Compound, Space group, Case, Method, Remark, Result, experiment
CuAu-ordered AlInAs2, P-4m2, -1.2% biaxial strain in the (001) plane, GGA-PBEsol, -, harmonic average of the effective mass of holes over crystal directions 0.114 m₀; strain energy Es 2.058 meV per atom; half-trace of the in-plane stress tensor (compression negative) -1.103 GPa, -
ordered InGa0.5Al0.5S3, #8, +1% (010) biaxial strain, GGA-PBEsol, -, harmonic average of the effective mass of holes over crystal directions 0.692 m₀; strain energy Es 0.755 meV per atom; half-trace of the in-plane stress tensor (compression negative) 0.744 GPa, -
ordered Ba0.5Sr0.5TiO3, #123, "uniaxial ε_[001] = +3%, ε⊥ = 0", GGA-PBEsol, doubtful, harmonic average of the effective mass of holes over crystal directions 1.143 m₀, -
ordered Al0.25Ga0.75P, #215, -2.4% (001) biaxial strain, r²SCAN, -, harmonic average of the effective mass of holes over crystal directions 0.266 m₀; strain energy Es 11.44 meV per atom; half-trace of the in-plane stress tensor (compression negative) -3.797 GPa, -
selenium, #152, -, r²SCAN+D3(BJ), doubtful: it relaxed to a cell whose proportions differ from the given one's by over 8%, harmonic average of the effective mass of holes over crystal directions 0.376 m₀, "hole mass 1.4 m_e (trigonal, density-of-states)"
scandium tantalate, #115, -, r²SCAN, -, harmonic average of the effective mass of holes over crystal directions 1.152 m₀, -
α-quartz GeO2, P3221, +1.5% biaxial strain in the (11-20) plane, GLLB-SC, doubtful, harmonic average of the effective mass of holes over crystal directions 3.212 m₀, -
TaNb2AsO10, #6, P = 4 GPa, GGA-PBEsol, doubtful: the gap is so narrow that the bands may be inverted, harmonic average of the effective mass of holes over crystal directions 1.763 m₀, -
Al6AsP2Sb3, Cm, +1.6% uniaxial strain along [001], rSCAN, -, harmonic average of the effective mass of holes over crystal directions 0.230 m₀, -
GaAl7P8, Pm, +2% uniaxial strain along [010], r²SCAN, -, harmonic average of the effective mass of holes over crystal directions 0.445 m₀; strain energy Es 3.438 meV per atom; axial stress under uniaxial loading (tensile positive) 2.663 GPa, -
ordered SrZr0.5Hf0.5O3, #38, P = 4 GPa, AM05, doubtful, harmonic average of the effective mass of holes over crystal directions 1.256 m₀, -
W2SSeTe2, P3m1, -3% biaxial strain in the (0001) plane, DFT-LDA, -, harmonic average of the effective mass of holes over crystal directions 1.433 m₀; strain energy Es 28.13 meV per atom; half-trace of the in-plane stress tensor (compression negative) -7.492 GPa, -
ZrGe2O6, #21, in the unit cell of TiGe2O6, GGA-PBE, doubtful, harmonic average of the effective mass of holes over crystal directions 2.538 m₀, -
PbSn3O4, #8, -, rev-vdW-DF2, -, harmonic average of the effective mass of holes over crystal directions 1.106 m₀, -
ordered Mg0.5Zn0.5O, #8, +2% (010) biaxial strain, GGA-PBEsol, doubtful, harmonic average of the effective mass of holes over crystal directions 0.903 m₀, -
cadmium metastannate, #12, -3% (001) biaxial strain, LAK, doubtful, harmonic average of the effective mass of holes over crystal directions 4.210 m₀, -
Be2PI, #156, -, LDA (VWN), -, harmonic average of the effective mass of holes over crystal directions 0.501 m₀, -
ordered BiIn0.5Ga0.5O3, #187, -, r²SCAN, -, harmonic average of the effective mass of holes over crystal directions 1.311 m₀, -
LaLuTa2O8, #5, -1.2% (100) biaxial strain, GGA-PBE, -, harmonic average of the effective mass of holes over crystal directions 2.680 m₀, -
Al4AsSb3, Amm2, -, GGA-PBEsol, -, harmonic average of the effective mass of holes over crystal directions 0.173 m₀; Voigt–Reuss–Hill shear modulus 30.62 GPa; Hill-averaged Young's modulus 77.90 GPa, -
ordered InGa0.5Al0.5O3, #8, -, DFT-LDA, -, harmonic average of the effective mass of holes over crystal directions 2.638 m₀, -
SnGe2C3, #44, -, GGA-PBE, -, harmonic average of the effective mass of holes over crystal directions 0.324 m₀, -
3C-silicon carbide, -, +1% (001) biaxial strain, GGA-PBE, -, harmonic average of the effective mass of holes over crystal directions 0.536 m₀, "unstrained SiC (3C, F-43m): hole mass 0.45 m_e"
Li6TeO6, R-3, -, GGA-PBEsol, doubtful, harmonic average of the effective mass of holes over crystal directions 6.343 m₀, -